Simulation summary

At the ωB97M-V//ωB97X-D3(BJ) level, the gas-phase protolysis MgCp2 + HCl → MgCpCl + CpH shows an Eckart tunneling correction factor for the highest transition state at 100 °C of 1, an Eckart tunneling correction factor for the highest transition state at 200 °C of 1, an Eckart tunneling correction factor for the highest transition state at 300 °C of 1 and an Eckart tunneling correction factor for the highest transition state at 400 °C of 1. According to ωB97M-V//r²SCAN+rVV10, MgCp2 adsorbed on α-cristobalite SiO2(101) with 4.9 F per nm² (0.61 intact molecules per nm²) (remark: not checked against measurements) has an adsorption energy E_ads (negative = exothermic) of -0.49 eV. According to rev-vdW-DF2, an ordered monolayer of the phosphonic acid C12H27O3P (R-PO(OH)2 → RPO3H* + ½ H2, R = dodecyl) on pristine (100) face of ZrN (Γ = 3.82 molecules nm⁻², 2/cell) (remark: this kind of calculation missed its lab check; such tilts were far too large) has a mean tilt angle θ of the tails relative to the surface normal of 49 degrees. At the DD-PBE0 level, one H2O molecule incorporated in a-Ga₂O₃ (intact or as two OH groups) (mean of near-void sites, E_F at the CBM, against H₂O vapour) (remark: a learned potential made the glass; not checked against measurements, and a related check on crystals missed; without dispersion) shows a ΔE_f, charge 0, two hydroxyls of -0.84 eV and an E_f at q = 0, intact molecule of -0.37 eV.